First-principles data

When an O vacancy in the near-interface region of SiO2 on strained Si0.75Ge0.25(001) (matched to Si) (5.7 Å into the amorphous SiO2 from interface 1, total charge 0, reaction: Si-Si + HCl → Si-Cl + H-Si) is calculated with HISS (remark: one path at one site in one model; an end point may not be fully relaxed; may include a change elsewhere in the stack; not checked against measurements), the energy of the final state relative to the neutral site alone and HCl in the gas is -1.44 eV.